Compound	Space group	Theory	Aggregate shear-wave velocity VS [km/s]	Debye temperature ΘD from the average sound velocity [K]
Mg2TaN3 (magnesium tantalum nitride)	C2/c	DFT (PBEsol)	3.445	497.3
KAlSeTe	I2_12_12_1	DFT (PBEsol)	1.481	156.2
Ca3HfTi2Ir3Ga3	Imm2	hybrid DFT (HSE06)	2.371	308.0
CoNiCu4 intermetallic	P3m1	DFT (PBEsol)	2.816	422.7